Simulation summary

Q: What does LDA give for a neutral missing Ga atom (VGa) (site 2 of 2) in monoclinic BaGa4O7 (space group C2/c) (24 atoms per supercell, pure elements as reference) (remark: doubtful: it includes the strain energy of another functional's geometry)?
A: The formation energy E_f is 10.98 eV.

Task: estimate the LDA result for a neutral missing Ge atom (VGe) (site 1 of 2) in tetragonal Ge2Si5 (space group I-4m2) (in the germanium-rich limit, using a cell of 70 atoms) (remark: doubtful: it includes the strain energy of another functional's geometry).
Answer: formation energy E_f 3.50 eV